Zr2SrAs3 (P-3m1) was studied in derived from VASP (SCAN) and from the RPA on formation and cohesion (on r²SCAN's orbitals), where its unsigned error in the DFT E_form relative to RPA equals 0.05 eV/atom.